DFT results

Crystal & Case & Functional & Remark & Isotropic ¹⁷⁷Hf hyperfine coupling a [MHz] & Axial ¹⁷⁷Hf hyperfine coupling b (A∥ = a + 2b) [MHz] \\
\hline
m-hafnium(IV) oxide & Hf-site vacancy, charge -3, spin 1/2, about C1 symmetry, nucleus: Hf with 7 O at 2.03 to 2.28 Å, 2.05 Å from the atom with the most spin & r2SCAN on HSE06 geometries & this charge is never the stable one; the isotropic part lacks core polarization & -19.2 & 1.40 \\